First-principles data

We ran DFT (PBEsol) on TiNb3Pd8 (space group #71) (remark: doubtful: the cell and its end members may not have kept one structure) and found that its NbPd2–TiPd2 mixing energy (I4/mmm endmembers as reference) is -7.523 meV per atom.